Calculated properties

[PET-MAD-S 1.6+D3(BJ) (machine-learned potential)] double perovskite MoCaBa2O6, (110) surface, d_slab = 9.0 Å: surface energy = 1.32 J/m2
[rev-vdW-DF2] FeI2 (P-3m1) (remark: not the ground state): net magnetic moment = 1.33 μB/atom
[DFT-PBEsol] Ga2PAs (P-4m2), (100) surface, d_slab = 5.9 Å: surface energy = 0.82 J/m2
[PET-OMAD-S (machine-learned potential)] Ga2Al2Sb3As (Pm): longitudinal speed of sound in a polycrystal = 4.348 km/s, transverse speed of sound in a polycrystal = 2.464 km/s, elastic Debye temperature = 271.3 K